Computed values

Within r²SCAN, hurlbutite (CaBe<sub>2</sub>(PO<sub>4</sub>)<sub>2</sub>) is found to have a bulk modulus of 93 GPa.
Within HSE06, Cs<sub>2</sub>TlInI<sub>4</sub> (P2/m) is found to have a computed smallest direct gap of 3.29 eV, a bandgap calculated with spin–orbit coupling (SOC) of 2.99 eV and a computed direct band gap with SOC of 3.09 eV.
RbNbO3 (P4mm) was studied in r2SCAN + SOC, where its magnitude of the valence-band spin splitting equals 0.00 meV and its conduction band spin-splitting energy equals 0.00 meV.
La<sub>2</sub>Bi<sub>2</sub>O<sub>7</sub> (P2<sub>1</sub>) was studied in r²SCAN, where its volume per atom equals 15.7 Å^3/atom.
C15H15FN4O2S2 (P-1) was studied in r2SCAN+rVV10, where its mean Bader effective charge Q<sub>B</sub> of C equals 0.38 e, its mean Bader effective charge Q<sub>B</sub> of H equals 0.08 e, its mean Bader effective charge Q<sub>B</sub> of O equals -1.14 e, its mean Bader effective charge Q<sub>B</sub> of N equals -1.03 e, its mean Bader effective charge Q<sub>B</sub> of S equals 0.09 e and its mean Bader effective charge Q<sub>B</sub> of F equals -0.69 e.
Within HSE06, LiBa3Ru2O9 (Cmcm) is found to have a computed bandgap energy of 0.53 eV.
Pd<sub>2</sub>PtSb (P4/mmm) was studied in r²SCAN, where its mean atoms-in-molecules (AIM) basin volume for Pd equals 15.4 Å³, its mean atoms-in-molecules (AIM) basin volume for Pt equals 18.2 Å³ and its mean atoms-in-molecules (AIM) basin volume for Sb equals 16.6 Å³.
Within HSE06, Rb<sub>4</sub>OsN<sub>3</sub> (P-1) is found to have a computed smallest direct gap of 1.12 eV.